Simulation summary

Sc2Pt4AlSi in Amm2
functional: r2SCAN meta-GGA
nearest neighbours (Pt–Si): 2.48 Å
nearest neighbours (Pt–Al): 2.52 Å
nearest neighbours (Sc–Al): 2.83 Å
nearest neighbours (Sc–Si): 2.84 Å

NbZr14Hf in Amm2
functional: r2SCAN meta-GGA
nearest neighbours (Zr–Nb): 3.12 Å
nearest neighbours (Hf–Zr): 3.15 Å
nearest neighbours (Zr–Zr): 3.15 Å

Mn4Ni4GeSi3 in Pm
functional: r2SCAN meta-GGA
nearest neighbours (Ni–Si): 2.23 Å
nearest neighbours (Ni–Ge): 2.31 Å
nearest neighbours (Mn–Si): 2.49 Å

Pa4LiO10 in I4/m
functional: r2SCAN meta-GGA
nearest neighbours (Pa–O): 2.27 Å
nearest neighbours (Li–O): 2.41 Å

SnRuNiSc in F-43m
functional: r2SCAN meta-GGA
nearest neighbours (Ni–Sn): 2.74 Å
nearest neighbours (Sc–Ni): 2.74 Å
nearest neighbours (Sc–Ru): 2.74 Å

Pd9Mn2Mg in P4/mmm
functional: r2SCAN meta-GGA
nearest neighbours (Mn–Pd): 2.75 Å
nearest neighbours (Mg–Pd): 2.76 Å
nearest neighbours (Pd–Pd): 2.76 Å

PtSr2I in P21/m
functional: r²SCAN+rVV10
nearest neighbours (Pt–Pt): 2.94 Å
nearest neighbours (Sr–Pt): 3.04 Å
nearest neighbours (Sr–I): 3.47 Å

InBeKI4 in P21/m
functional: r²SCAN+rVV10
nearest neighbours (Be–I): 2.40 Å
nearest neighbours (K–I): 3.42 Å
nearest neighbours (In–I): 3.47 Å